Computed values

reaction AlH3(N(CH3)3)(g) + 1/2 [RhCl3]2(g) → RhAl(s) + N(CH3)3(g) + 3 HCl(g); CCSD(T) with measured sublimation enthalpies and rev-vdW-DF2's formation energy of the solid; 298 K reaction enthalpy: -4.52 eV
the reaction Ta((CH3)3CN)(N(CH3)2)3(g) + 2 SiH3N(CH3)2(g) → TaSi2(s) + CH3C(CH2)CH3(g) + 4 CH3NCH2(g) + 2 HCN(g) + 15/2 H2(g); CCSD(T) with measured sublimation enthalpies and rev-vdW-DF2's formation energy of the solid; 298 K reaction enthalpy: 7.69 eV
reaction MoHCp(CO)3(g) + 10 N2O(g) → Mo(s) + 5 CO2(g) + 3 CO(g) + 3 H2(g) + 10 N2(g); CCSD(T) with measured sublimation enthalpies; 298 K reaction enthalpy: -29.29 eV
reaction RuCl2(CO)3(g) + 4 [AlH(CH3)2]2(g) → RuAl6(s) + 2 AlCl(g) + 3 CO(g) + 4 H2(g) + 16 CH3(g); CCSD(T) with measured sublimation enthalpies and rev-vdW-DF2's formation energy of the solid; 298 K reaction enthalpy: 29.14 eV
the reaction Ru(EtCp)2(g) + SiHCl3(g) → RuSi(s) + 2 cyclo[C(CHCH3)CHCHCHCH](g) + 3 HCl(g); ωB97M(2) with measured sublimation enthalpies and rev-vdW-DF2's formation energy of the solid (remark: the same calculation in ωB97M-V missed its lab check); 298 K reaction enthalpy: 4.25 eV
reaction Ti(CH3CH(CH3)O)4(g) + 27/11 Al(CH3)3(g) → TiAl(s) + 16/11 Al(CH3CH(CH3)O)(CH3)2(g) + 28/11 CH3CHCH2(g) + 7/11 CH3CCH(g) + 28/11 CO(g) + 147/22 H2(g); ωB97M(2) with measured sublimation enthalpies and rev-vdW-DF2's formation energy of the solid (remark: the same calculation in ωB97M-V missed its lab check); 298 K reaction enthalpy: 9.14 eV
reaction RuCp2(g) + 20 N2O(g) → Ru(s) + 10 CO2(g) + 5 H2(g) + 20 N2(g); ωB97M-V with measured sublimation enthalpies (remark: this method missed its lab check); 298 K reaction enthalpy: -60.89 eV
reaction Rh(C2H4)2(acac)(g) + 3 H2O(g) → Rh(s) + 2 C2H4(g) + 5 CO(g) + 13/2 H2(g), acac: acetylacetonate; ωB97M-V with measured sublimation enthalpies (remark: this method missed its lab check); 298 K reaction enthalpy: 5.42 eV
the reaction MoCl4(g) + 3/2 Si2H6(g) → MoSi2(s) + SiCl4(g) + 9/2 H2(g); CCSD(T) with measured sublimation enthalpies and rev-vdW-DF2's formation energy of the solid; 298 K reaction enthalpy: -6.01 eV
reaction Sc(acac)3(g) + 6 Al(CH3)3(g) → Al3Sc(s) + 3 Al(acac)(CH3)2(g) + 4 CH3CCH(g) + 10 H2(g), acac: acetylacetonate; ωB97M-V with measured sublimation enthalpies and rev-vdW-DF2's formation energy of the solid (remark: this method missed its lab check); 298 K reaction enthalpy: 8.87 eV
reaction WOF4(g) + 5 SiH2Cl2(g) → WSi2(s) + 2 SiF2(g) + SiO(g) + 10 HCl(g); ωB97M(2) with measured sublimation enthalpies and rev-vdW-DF2's formation energy of the solid (remark: the same calculation in ωB97M-V missed its lab check); 298 K reaction enthalpy: 7.37 eV
net deposition reaction Ti(CH3)Cl3 (g) + 2 SiH3CH3 (g) -> TiSi2 (s) + 3 CH4 (g) + 3 HCl (g); ωB97M(2) with measured sublimation enthalpies and rev-vdW-DF2's formation energy of the solid (remark: the same calculation in ωB97M-V missed its lab check); 298 K reaction enthalpy: -0.06 eV
reaction Ni(dmap)2(g) + 2 SiH3Cl(g) → NiSi(s) + 2 CH3N(CH3)CH2C(CH3)O(g) + SiCl2(g) + 4 H2(g), dmap: 1-dimethylamino-2-propoxide; CCSD(T) with measured sublimation enthalpies and rev-vdW-DF2's formation energy of the solid; 298 K reaction enthalpy: 1.63 eV
reaction Co(acac)3(g) + 3 Al(CH3)2Cl(g) → CoAl(s) + 1/2 AlCl3(g) + 3/2 AlCl(g) + 21/4 C2H4(g) + 6 CO(g) + 9/2 CH4(g), acac: acetylacetonate; ωB97M-V with measured sublimation enthalpies and rev-vdW-DF2's formation energy of the solid (remark: this method missed its lab check); 298 K reaction enthalpy: 7.38 eV
reaction TiI4(g) + 3/2 [AlI3]2(g) + 13/2 H2(g) → Al3Ti(s) + 13 HI(g); CCSD(T) with measured sublimation enthalpies and rev-vdW-DF2's formation energy of the solid; 298 K reaction enthalpy: 12.52 eV
reaction 2 RhCp(CO)2(g) + 11 AlH(CH3)2(g) → Rh2Al9(s) + 2 AlCp(g) + 5/2 C2H2(g) + 4 CO(g) + 2 H2(g) + 17 CH4(g); CCSD(T) with measured sublimation enthalpies and rev-vdW-DF2's formation energy of the solid; 298 K reaction enthalpy: -10.38 eV
reaction Ir(C2H4)2(acac)(g) + 23/2 N2O(g) → Ir(s) + 2 C2H4(g) + 5 CO2(g) + 23/2 N2(g) + 7/2 H2O(g), acac: acetylacetonate; ωB97M(2) with measured sublimation enthalpies (remark: the same calculation in ωB97M-V missed its lab check); 298 K reaction enthalpy: -34.65 eV
reaction IrF6(g) + 7 AlI3(g) → IrAl(s) + 6 AlFI2(g) + 9/2 I2(g); ωB97M(2) with measured sublimation enthalpies and rev-vdW-DF2's formation energy of the solid (remark: the same calculation in ωB97M-V missed its lab check); 298 K reaction enthalpy: -6.97 eV
reaction Cu(hfac)2(g) + 2 Al(CH3CH(CH2)CH3)3(g) → CuAl2(s) + 3/2 CF3CHCHC(CF3)O(g) + 6 CH3C(CH2)CH3(g) + HCHO(g) + 3/2 CO(g) + 3 HF(g), hfac: hexafluoroacetylacetonate; ωB97M-V with measured sublimation enthalpies and rev-vdW-DF2's formation energy of the solid (remark: this method missed its lab check); 298 K reaction enthalpy: 3.51 eV
the reaction NbBr5(g) + 2 SiCl4(g) + 13/2 H2(g) → NbSi2(s) + 5 HBr(g) + 8 HCl(g); ωB97M-V with measured sublimation enthalpies and rev-vdW-DF2's formation energy of the solid (remark: this method missed its lab check); 298 K reaction enthalpy: 6.58 eV
reaction 1/2 Co2(CO)8(g) + 2 SiH4(g) → CoSi2(s) + 4 CO(g) + 4 H2(g); ωB97M-V with measured sublimation enthalpies and rev-vdW-DF2's formation energy of the solid (remark: this method missed its lab check); 298 K reaction enthalpy: -1.37 eV
reaction 4 Ti(CH3)Cl3(g) + 5/2 [AlH(CH3)2]2(g) → TiAl2(s) + 3 TiCl4(g) + 3 Al(CH3)3(g) + 5 CH4(g); ωB97M-V with measured sublimation enthalpies and rev-vdW-DF2's formation energy of the solid (remark: this method missed its lab check); 298 K reaction enthalpy: -2.87 eV
reaction RuCp2(g) + Al(CH3)3(g) + 1.265 H2(g) → RuAl(s) + 37/17 CpH(g) + 36/17 CH4(g); ωB97M-V with measured sublimation enthalpies and rev-vdW-DF2's formation energy of the solid (remark: this method missed its lab check); 298 K reaction enthalpy: -1.81 eV
reaction RhF6(g) + 5 SiH2I2(g) → RhSi(s) + 3/2 SiF4(g) + 5/2 SiI4(g) + 5 H2(g); ωB97M-V with measured sublimation enthalpies and rev-vdW-DF2's formation energy of the solid (remark: this method missed its lab check); 298 K reaction enthalpy: -20.20 eV
reaction 3 Al(CH3CH(CH2)CH3)3(g) + TaCp(CO)4(g) → Al3Ta(s) + CpH(g) + 4 CH3CH(CH3)CH3(g) + 5 CH3C(CH2)CH3(g) + 4 CO(g); ωB97M-V with measured sublimation enthalpies and rev-vdW-DF2's formation energy of the solid (remark: this method missed its lab check); 298 K reaction enthalpy: 1.96 eV
the reaction Ta(CH3O)5(g) + 5 AlI3(g) → Ta(s) + 5 Al(CH3O)I2(g) + 5/2 I2(g); CCSD(T) with measured sublimation enthalpies; 298 K reaction enthalpy: 4.77 eV
reaction 3 MoF6(g) + 7 SiH3CH3(g) → Mo3Si(s) + 6 SiF3CH3(g) + 10 H2(g) + CH4(g); ωB97M(2) with measured sublimation enthalpies and rev-vdW-DF2's formation energy of the solid (remark: the same calculation in ωB97M-V missed its lab check); 298 K reaction enthalpy: -27.73 eV
reaction 31 NiCp2(g) + 12 SiHCl3(g) + 167 H2(g) → Ni31Si12(s) + 155 C2H4(g) + 36 HCl(g); CCSD(T) with measured sublimation enthalpies and rev-vdW-DF2's formation energy of the solid; 298 K reaction enthalpy: -3.98 eV
reaction 2 Ni(tmeda)Cl2(g) + 8 SiHCl3(g) → Ni2Si(s) + 2 tmeda(g) + 7 SiCl4(g) + 4 H2(g), tmeda: tetramethylethylenediamine; CCSD(T) with measured sublimation enthalpies and rev-vdW-DF2's formation energy of the solid; 298 K reaction enthalpy: -1.77 eV